| compound | symmetry | method | remark | enthalpy of mixing ΔH$_{mix}$ from the I4mm end members Cs$_{2}$TlCl$_{5}$ and Rb$_{2}$TlCl$_{5}$ [meV per atom] |
|---|---|---|---|---|
| CsRbTlCl$_{5}$ (cesium rubidium thallium chloride) | Imm2 | r2SCANh | doubtful: it includes the strain energy of another functional's geometry | 2.164 |